First-principles data

According to optB86b-vdW on r²SCAN geometries, rhodium replacing silicon (Rh(Si)) in RuSi (space group Pm-3m) (remark: not checked against measurements) has a solution energy (against bulk Rh and bulk Si) of 1.97 eV.
According to RPBE on r²SCAN geometries, an extra B atom in amorphous MoN (relaxed from the largest voids, mean over sites) (remark: not checked against measurements; a learned potential made the glass; an estimate, as the glass settled further at some sites) has a solution energy (against bulk B) of -0.18 eV.
At the PBEsol on r²SCAN geometries level, an Au atom inserted into amorphous HfSiO4 (q = -1 e, Fermi level in mid-gap, arithmetic mean over the global-minimum sites of the cells) (remark: not checked against measurements; a learned potential made the glass) shows a solution energy (against bulk Au) of 2.33 eV and a solution energy (against a free Au atom) of -1.40 eV.
According to DD-PBE0 on r²SCAN geometries, an Ga atom inserted into amorphous La2Si2O7 (net charge 0, mean of per-cell minimum-energy sites) (remark: not checked against measurements; a learned potential made the glass) has a solution energy (against a free Ga atom) of -0.55 eV.
According to r2SCAN, an Ru atom inserted into amorphous ZnSnO3 (q = +4 e, Fermi level in mid-gap, arithmetic mean over the global-minimum sites of the cells) (remark: not checked against measurements; a learned potential made the glass; charge or spin leaves the guest in some cells) has a solution energy (against bulk Ru) of -0.65 eV and a solution energy (against a free Ru atom) of -6.92 eV.
At the optB86b-vdW on r²SCAN geometries level, indium in an interstitial position (In(i)) in MoSi2 (space group I4/mmm) (remark: not checked against measurements; may not be converged with the cell's size; a lower, disordered structure isn't counted; it pushes an atom of Si off its site) shows a solution energy (against bulk In) of 7.00 eV.
At the PBEsol on rescaled r²SCAN geometries level, the V_N–Ar complex in TaN (space group P-6m2) (Ar surrounded by 6 Ta and 8 N, including the cost of creating the vacancy, relative to gas-phase Ar and pure elemental N) (remark: not checked against measurements) shows a solution energy (without zero-point energy) of 13.72 eV and a solution energy (with zero-point energy from r2SCAN) of 13.79 eV.
According to r2SCAN, vanadium in an interstitial position in HfN (space group Fm-3m) (remark: not checked against measurements) has a solution energy (against bulk V) of 8.57 eV.
At the r2SCAN level, an isolated Ir atom dissolved in a-SiOₓ of composition x = 1.5 (q = +2 e, Fermi level in mid-gap, arithmetic mean over the global-minimum sites of the cells) (remark: not checked against measurements; the glass is a bond-switching model; the glass settled further in some cells) shows a solution energy (against bulk Ir) of 4.17 eV and a solution energy (against a free Ir atom) of -2.93 eV.
According to PBEsol on r²SCAN geometries, niobium replacing zirconium (Nb(Zr)) in ZrSi2 (space group Cmcm) (remark: not checked against measurements) has a solution energy (against bulk Nb and bulk Zr) of 0.94 eV.
At the r2SCAN level, ruthenium in an interstitial position (Ru(i)) in Ni3Si (space group Pm-3m) (remark: not checked against measurements; it pushes an atom of Ni off its site) shows a solution energy (against bulk Ru) of 4.43 eV.
At the optB86b-vdW on r²SCAN geometries level, cadmium replacing niobium (Cd(Nb)) in NbSi2 (space group P6_222) (chemical-potential range limited by precipitation of the pure elements or by vacancies forming spontaneously, without other compounds as competing phases) (remark: not checked against measurements) shows a solution energy (Nb-rich, Cd from bulk Cd) of 4.22 eV and a solution energy (Si-rich, Cd from bulk Cd) of 2.62 eV.
According to r2SCAN, an Sb atom inserted into amorphous Ta2N (atom relaxed after insertion at the largest voids, unweighted mean over sites) (remark: not checked against measurements; a learned potential made the glass; an estimate, as the glass settled further at some sites) has a solution energy (against bulk Sb) of 0.66 eV.
At the RPBE on r²SCAN geometries level, cadmium replacing osmium (Cd(Os)) in OsAl (space group Pm-3m) (remark: not checked against measurements) shows a solution energy (against bulk Cd and bulk Os) of 1.18 eV.
According to optB86b-vdW on r²SCAN geometries, potassium replacing silicon (K(Si)) in TaSi2 (space group P6_222) (chemical-potential range limited by precipitation of the pure elements or by vacancies forming spontaneously, without other compounds as competing phases) (remark: not checked against measurements) has a solution energy (Ta-rich, K from bulk K) of 5.45 eV and a solution energy (Si-rich, K from bulk K) of 6.13 eV.
According to optB86b-vdW on r²SCAN geometries, Bi on Ag's site in Ag (space group Fm-3m) (remark: not checked against measurements) has a solution energy (against bulk Bi) of 0.33 eV.